DFT results

compound; symmetry; method; absorption threshold for vertical transitions at α = 1 μm⁻¹ [eV]; calculated absorption onset energy minus bandgap [eV]; absorption threshold for vertical transitions at α = 10 μm⁻¹ [eV]; direct optical absorption coefficient α at λ = 589 nm [per μm]; maximum theoretical PV efficiency for a 0.5-micrometer-thick absorber (direct absorption only) [%]
Li3CoH6; C2/m, monoclinic; r2SCAN shifted to the HSE06 gap; 5.21; 0.70; 5.61; 0.00; 0.0
Ca3Ti2O7; Imm2, orthorhombic; r2SCAN shifted to the HSE06 gap; 4.35; 0.61; 4.75; 0.00; 0.0
Rb2Li2SiO4; P-1, triclinic; r2SCAN shifted to the HSE06 gap; 6.69; 0.95; 7.31; 0.00; 0.0
AlNbO4 (aluminum niobate); Pbcn, orthorhombic; r2SCAN shifted to the HSE06 gap; 4.47; 0.22; 4.63; 0.00; 0.0
KAlCr2O8; P-3m1, trigonal; r2SCAN shifted to the HSE06 gap; 3.81; 0.17; 4.00; 0.00; 0.3
C24H28B2N16O2Sr; P-1, triclinic; r2SCAN+rVV10 shifted to the HSE06 gap; 5.54; 0.04; 5.68; 0.00; 0.0
C8H3F2NO; P212121, orthorhombic; r2SCAN+rVV10 shifted to the HSE06 gap; 4.31; 0.50; 4.40; 0.00; 0.1
C16H12BF4FeNO2; P-1, triclinic; r2SCAN+rVV10 shifted to the HSE06 gap; 3.95; 0.19; 3.99; 0.00; 0.1
Na5SbO5; C2/c; r2SCAN shifted to the HSE06 gap; 3.90; 0.49; 4.54; 0.00; 0.1
Be2GeCl6; C2/c, monoclinic; r2SCAN shifted to the HSE06 gap; 4.80; 0.49; 4.88; 0.00; 0.0
C16H18; C2/c, monoclinic; r2SCAN+rVV10 shifted to the HSE06 gap; 4.93; 0.15; 4.97; 0.00; 0.0
Rb2Ac2HfS6; C2/m; r2SCAN+rVV10 shifted to the HSE06 gap; 3.62; 0.21; 3.80; 0.00; 0.8
Rb3CoO3; P63/m, hexagonal; r2SCAN+U shifted to the HSE06 gap; 3.27; 0.06; 4.59; 0.00; 2.2
RbBCl3; Pnnm, orthorhombic; r2SCAN+rVV10 shifted to the HSE06 gap; 6.35; 0.14; 6.53; 0.00; 0.0
SrPb(CN2)Cl2; Cm, monoclinic; r2SCAN shifted to the HSE06 gap + spin-orbit coupling; 3.52; 0.05; 4.11; 0.00; 1.1
KNa2TlI4; P2/m, monoclinic; r2SCAN+rVV10 shifted to the HSE06 gap; 4.08; 0.17; 4.50; 0.00; 0.0